Simulation summary

- 3C-GaP, (110)-oriented surface, 11.6-Å-thick slab: PBEsol surface energy 0.88 J/m2 [experiment: surface energy 1.5 J/m² (single crystal, (110) face, indentation bend fracture)]
- Ga4AlP5 (Imm2), (100) surface, 7.8 Å film: r2SCAN+D3(BJ) (remark: doubtful: it includes the strain energy of another functional's geometry) surface energy 1.07 J/m2
- CoCuNi (#107), (100)-oriented surface, 4.9-Å-thick slab: PBEsol surface energy 2.53 J/m2
- zinc-blende AlAs (#216), (110)-oriented surface, 12.2-Å-thick slab: PBE surface energy 0.71 J/m2
- LuSi2 (#191), (11-20)-oriented surface, 8.2-Å-thick slab: PET-OMat-S (machine-learned potential) surface energy 0.67 J/m2
- Cs2F6FeTl (#225), (110)-oriented surface, 13.3-Å-thick slab: MACE-MPA-0 (machine-learned potential) surface energy 0.24 J/m2
- AgAl (#166), (11-20)-oriented surface, 7.3-Å-thick slab: PBEsol surface energy 1.01 J/m2
- galena (PbS) (#225), (110)-oriented surface, 12.5-Å-thick slab: r2SCAN+rVV10 (remark: doubtful: it includes the strain energy of another functional's geometry) surface energy 0.48 J/m2
- GePt2Si (#26), (010)-oriented surface, 6.1-Å-thick slab: PET-OMat-S (machine-learned potential) surface energy 1.44 J/m2
- Cu3KS2 (#12), (100)-oriented surface, 13.2-Å-thick slab: LAK (remark: doubtful: it includes the strain energy of another functional's geometry) surface energy 0.43 J/m2
- ZnGeAs2 (R3m), (11-20) surface, 8.0 Å film: PBEsol surface energy 0.59 J/m2
- Al2N3Y (#36), (110)-oriented surface, 15.0-Å-thick slab: LAK (remark: doubtful: it includes the strain energy of another functional's geometry) surface energy 1.72 J/m2
- AlNbO4 (#60), (010)-oriented surface, 5.6-Å-thick slab: revPBE (remark: doubtful: it includes the strain energy of another functional's geometry) surface energy 0.60 J/m2
- FeO4Ta (#14), (001)-oriented surface, 7.6-Å-thick slab: PBEsol (remark: not the ground state; doubtful) surface energy 1.19 J/m2
- Cd5S2Se2Te (#119), (100)-oriented surface, 8.6-Å-thick slab: PBE (remark: doubtful: it includes the strain energy of another functional's geometry) surface energy 0.28 J/m2
- hexagonal close-packed La, (0001)-oriented surface, 12.1-Å-thick slab: r2SCAN+D3(BJ) (remark: doubtful: it includes the strain energy of another functional's geometry) surface energy 0.88 J/m2
- Ga2N5Sc3 (#12), (100)-oriented surface, 9.0-Å-thick slab: PW91 (remark: doubtful: it includes the strain energy of another functional's geometry) surface energy 2.68 J/m2
- O2Ti-II, (001)-oriented surface, 9.8-Å-thick slab: SevenNet-l3i5 (machine-learned potential) surface energy 0.89 J/m2 [experiment: O2Ti (rutile, P42/mnm): mean surface energy 2.2 J/m² (calorimetry)]
- rock-salt SnTe (Fm-3m), (001) surface, 12.8 Å film: PBEsol (remark: doubtful: it includes the strain energy of another functional's geometry) surface energy 0.21 J/m2
- Cd5S2SeTe2 (#160), (11-20)-oriented surface, 6.5-Å-thick slab: PBEsol surface energy 0.31 J/m2
- hexagonal Si2W (#180), (0001)-oriented surface, 13.3-Å-thick slab: LDA (remark: doubtful: it includes the strain energy of another functional's geometry) surface energy 2.33 J/m2
- FeB-type HfSi (Pnma), (100) surface, 13.8 Å film: PBEsol (remark: doubtful: it includes the strain energy of another functional's geometry) surface energy 2.75 J/m2
- β-P2W, (010)-oriented surface, 11.1-Å-thick slab: r²SCAN (remark: doubtful: it includes the strain energy of another functional's geometry) surface energy 1.54 J/m2
- Na2O3Te (#28), (100)-oriented surface, 21.2-Å-thick slab: PBE surface energy 0.33 J/m2
- Al2GaInN4 (#82), (100)-oriented surface, 6.8-Å-thick slab: PBEsol surface energy 2.65 J/m2
- Ti2Ni2GeSi (P21/m), (010) surface, 5.5 Å film: MACE-MPA-0 (machine-learned potential) surface energy 2.21 J/m2
- B20 OsSi, (001)-oriented surface, 9.5-Å-thick slab: PET-OMat-S (machine-learned potential) surface energy 2.59 J/m2
- Fe5Ni (#65), (100)-oriented surface, 6.0-Å-thick slab: PBE surface energy 2.27 J/m2
- AlInN2 (#156), (11-20)-oriented surface, 5.0-Å-thick slab: PBEsol surface energy 1.69 J/m2
- AuCu2 (#164), (11-20)-oriented surface, 5.6-Å-thick slab: PET-OMat-S (machine-learned potential) surface energy 1.19 J/m2
- O2Sn (#137), (100)-oriented surface, 14.4-Å-thick slab: RPBE (remark: doubtful: it includes the strain energy of another functional's geometry) surface energy 0.55 J/m2
- rutile MoO2 (#136), (001)-oriented surface, 4.0-Å-thick slab: r²SCAN surface energy 1.67 J/m2